DFT results

Crystal & Symmetry & System & Functional & Result \\
\hline
monoclinic Ru3CuAl4 & P2/m & - & r²SCAN & theoretical band gap 0.0 eV \\
CaOsN3 & Cmcm & - & PET-OMat-S (machine-learned potential) & volume 14 Å³ per atom \\
rhombohedral Al5CuSe6S2 & R3m & - & PET-MAD-S 1.6 (machine-learned potential) & volume 20 Å³ per atom \\
β-HgS & F-43m & - & PET-OMAD-S (machine-learned potential) & energy relative to the R3m structure 0.93 meV/atom \\
cubic Hf4B3C & Pm-3m & - & GGA-PBEsol & reflectance at 589 nm 51.97 %; refractive index at 589 nm 2.136; refractive index at 193 nm 2.065; extinction coefficient at 193 nm 1.957 \\
tetragonal Nb5Mn & P4/mmm & -1% uniaxial deformation along [100] & LDA & density of states within about 0.2 eV of the Fermi level 0.948 states/eV per atom \\
tetragonal YInOS2 & P4/nmm & - & r²SCAN & volume 19 Å³ per atom \\
tetragonal Na2TlNbO4 & I-42m & - & LDA & energy of formation -2.2 eV per atom \\